{"formula": "CdS", "sg": "No. 194", "xc": "HSE06+D3", "computed Eg [eV]": 2.11, "experiment": "CdS (phase not stated): band gap 2.4 eV (bulk macrocrystals)"}